DFT results

Within r²SCAN+rVV10, the band of the rock of CH3 bonded to Si (the lower in wavenumber of 2 such; one mode per cell) at the reacting site after the step O-H* + SiMe2(NMe2)2 → O-SiMe2(NMe2)* + HNMe2 on α-cristobalite SiO2(101) surface with 4.9 single silanol groups per nm² (computational cell 1.6 nm² in area) (remark: not checked against measurements; the product may have lower forms) is found to have an infrared intensity per cell for polarization perpendicular to the surface of 1.6 km/mol.